bare Co(0001), Cl atom (in Cl2Si; bonded to Si; one of 2 alike) of reacted SiCl4 (split into Cl2Si (on Co) and 2 × Cl (on Co)), coverage 1.19 per nm² / r²SCAN ΔSCF on r²SCAN+rVV10 geometries (remark: not checked against measurements; other products may be lower) / chemical shift of the chlorine 2p3/2 binding energy relative to chlorine bonded to silicon in SiCl4 vapour, corrected by adding the work function of the adsorbate-free surface -2.73 eV / initial-state component of the Cl 2p3/2 binding energy shift with respect to Cl bound to Si in gaseous SiCl4, vacuum-referenced by adding the adsorbate-free surface's work function -0.21 eV / final-state contribution to the Cl 2p3/2 core-level shift relative to Cl bonded to Si in gas-phase SiCl4, with the work function of the adsorbate-free surface added -2.52 eV